Computed values

bare (100) face of TiC, reaction MoCl5 → MoCl4* + Cl*, 1.21 nm² cell
functional: RPBE//r2SCAN+rVV10
remark: r2SCAN+rVV10 missed its lab check on barriers
barrier height measured from the adsorbed state: 0.96 eV
transition-state energy referenced to the reactants at infinite separation: -1.11 eV

B-Ta2O5 (C2/c), interstitial Ar, with the pure elements as reservoirs
functional: rev-vdW-DF2 with HSE06 band edges
remark: a lower state may be missing; not checked against measurements
midgap formation energy: 4.68 eV
stable charge state q at midgap EF: 0.00 e

(10-10) surface of AlN with one OH group bound to each outermost aluminum atom and one hydrogen atom to each outermost nitrogen atom, surface O atom (bonded to Al, and to Hf of the adsorbate; level with the adsorbate-free surface's top heavy atom) beside the adsorbed product of the step O-H* + HfCl4 → O-HfCl3* + HCl, coverage 1.08 per nm²
functional: r2SCAN on r2SCAN+rVV10 geometries
remark: the surface is metastable, as it has a lower form; the product may have lower forms
ground-state Bader charge of O: -1.39 e
final-state Bader charge of O, including the core-hole charge: -0.81 e

amorphous In-Ga-O with In:Ga = 1:1, O atom (bonded to 2 In and 1 Ga at 1.90 to 2.06 Å), defect-free, quenched sample 2
functional: LAK on r2SCAN geometries
remark: such values missed their lab check; a learned potential made the glass
¹⁷O quadrupole coupling constant (C_Q): 5.32 MHz

Zn-doped polar orthorhombic ZrO2 (Pca2₁) with Zn on 3.12% of cation sites and charge-compensating vacancies on 1.56% of O sites, stress-free, one quasi-random Zr31ZnO63 cell
functional: r2SCAN+rVV10
V/N_cation: 33.91 Å^3
mean polar displacement of the anions from their fluorite sites: 0.272 angstrom

gaseous TaCl4(NC4H8), name: tetrachloro(pyrrolidino)tantalum
functional: ωB97M-V//ωB97X-D3(BJ)
remark: not checked against measurements
first vertical ionization energy: 9.48 eV
adiabatic ionization potential: 8.35 eV
EA_vert: 1.77 eV
adiabatic electron affinity: 2.08 eV
vertical detachment energy (VDE) of the anion: 2.43 eV

amorphous Ga-Zn-O with Ga:Zn = 1:5, O atom (bonded to 1 Ga and 2 Zn; 2.93 Å from the defect) at interstitial H (charge -1; as a hydroxyl; nearest metals Zn at 2.5 Å, Zn at 2.5 Å, Zn at 2.6 Å, Zn at 2.6 Å and Zn at 3.1 Å)
functional: r²SCAN
remark: not checked against measurements; a learned potential made the glass; metals trap two of the electrons, and in HSE06 such forms are almost never as stable as charge +1; includes a lasting rearrangement of the glass; without the cell's charged background, about 0.2 eV higher per unit of positive charge; with the core hole its sign may differ
initial-state O 1s core-level shift (CLS) from the mean O binding energy in the defect-free film: -0.19 eV
initial-state O 1s core-level binding energy shift relative to the same atom in the defect-free structure: -0.03 eV

*CH3C(CH3)OH → *CH3C(CH3)O + *H over Rh(111)
functional: RPBE//rev-vdW-DF2
remark: not checked against measurements
ΔE_rxn (species adsorbed separately): -0.16 eV

cubic indium(III) arsenide (F-43m, no. 216), Ti_i defect
functional: HSE
remark: a lower state may be missing; spin-orbit coupling matters here, and is left out; less sure for a partly filled d or f shell; a charge may not be stable; this method missed its lab check
(+3/+2) CTL above the VBM: 0.23 eV
(+3/+2) CTL below the CBM: 0.20 eV

SiF4* dissociation to SiF3* + F* on Si/Ir(211) with 16.4 Si atoms/nm², 1.09 nm² cell
functional: harmonic transition-state theory on RPBE//rev-vdW-DF2
remark: the surface itself rearranges; the layer rearranges into a lower form than its reference; the layer is metastable
log10 of the forward rate coefficient in s⁻¹ at 200 °C: -0.2
log10 of the forward rate coefficient in s⁻¹ at 300 °C: 1.8
log10 of the forward rate coefficient in s⁻¹ at 400 °C: 3.3
300 °C reverse rate constant per site at unit coverages, log10(k/s⁻¹): -3.0

tetragonal P42/nmc phase of ZrO2 with La (6.25% of cation sites) and Al (6.25% of cation sites), charge-balanced by vacancies on 3.12% of the O sublattice, stress-free, one quasi-random Zr28La2Al2O62 cell
functional: GGA-PBEsol
remark: the same calculation in r2SCAN+rVV10 missed its lab check; the polar phase is strongly distorted; the tetragonal cell is distorted, and is tetragonal only on average
E − E_Pca2_1: -48.2 meV per formula unit

diamond-cubic Ge (Fd-3m) with 3.12% of its atoms replaced by Sb (1.4×10²¹ cm⁻³), periodic array of neutral dopants, at the undoped r2SCAN lattice, no spin-orbit coupling, conduction band edge taken at L
functional: HSE06 on r2SCAN geometries
remark: this method missed its lab check; the sampled k-points may miss some valleys
EF relative to the VB edge: 1.215 eV
blue shift of the absorption edge: 0.558 eV
conduction-electron optical mass m_opt: 0.202 m0
bare plasma frequency ωp: 3.06 eV

loss of one I atom from adsorbed SiCl2I to the surface, forming SiCl2* and I*, on Si-terminated TiSi2 (C54) (111)
functional: harmonic transition-state theory on r2SCAN+rVV10//rev-vdW-DF2
remark: the same calculation in rev-vdW-DF2 missed its lab check on barriers
log10 of the forward rate coefficient in s⁻¹ at 200 °C: 11.6
log10 of the forward rate coefficient in s⁻¹ at 300 °C: 11.8
log10 of the forward rate coefficient in s⁻¹ at 400 °C: 11.9
300 °C reverse rate constant per site at unit coverages, log10(k/s⁻¹): 9.8

wurtzite CoO(0001) with 5.7 bridging OH per nm² (a model of native cobalt oxide), inhibitor layer of acetic acid (bound by AcOH + OH* → C2H3O2* + H2O), 1.40 nm² cell
functional: rev-vdW-DF2//r2SCAN+rVV10
remark: r2SCAN+rVV10 missed its lab check on layers' densities and losses; this method nearly closes the oxide's gap
saturated surface coverage, with filling stopped when sites run out or the energy gain per further molecule is more than 1.0 eV below that of the first: 5.7 molecules per nm²

Mo(NH3)Cl3*-to-Mo(HCl)(NH2)Cl2* conversion on Mo/N-terminated beta-Mo2N(001)
functional: harmonic transition-state theory on optB88-vdW//rev-vdW-DF2
remark: the same calculation in rev-vdW-DF2 missed its lab check on barriers; the surface itself rearranges; the barrier may be far too high, as the path may not begin at the reactant's lowest pose; only an estimate, as no saddle converged
log10 of the forward rate coefficient in s⁻¹ at 200 °C: -2.3
log10 of the forward rate coefficient in s⁻¹ at 300 °C: 0.4
log10 of the forward rate coefficient in s⁻¹ at 400 °C: 2.4
log10 of the reverse rate constant in s⁻¹ at 300 °C: 10.4

InGaZnO4 (amorphous, low density, 4.75 g/cm³), Zn atom (bonded to 4 O at 1.91 to 2.07 Å), defect-free, quenched sample 4
functional: r2SCAN with semicore states
remark: such values missed their lab check; a learned potential made the glass
zinc-67 quadrupolar coupling C_Q: 21.2 MHz